Task: estimate the DFT-r2SCAN result for Li<sub>2</sub>SiAs<sub>2</sub> [Ibam].
Answer: mean Bader basin volume V<sub>Bader</sub> of Li 4.2 Å³, mean Bader basin volume V<sub>Bader</sub> of Si 13.8 Å³ and mean Bader basin volume V<sub>Bader</sub> of As 39.0 Å³

Q: What does r²SCAN+U give for Ba<sub>2</sub>Fe<sub>3</sub>HP<sub>6</sub>O<sub>22</sub> [P-1]?
A: The minimum hydrogen–oxygen bond distance d<sub>min</sub> is 1.19 Å, the minimum phosphorus–oxygen bond distance d<sub>min</sub> is 1.50 Å, the minimum iron–oxygen bond distance d<sub>min</sub> is 1.92 Å and the minimum barium–oxygen bond distance d<sub>min</sub> is 2.71 Å.

Q: What does DFT-r2SCAN give for Ag5In2Sn2 [P-1]?
A: The average volume per atom is 20.9 Å^3/atom.

Task: estimate the r²SCAN+rVV10 result for C27H26O5S [P1].
Answer: energy separation between the two highest valence bands 0.33 eV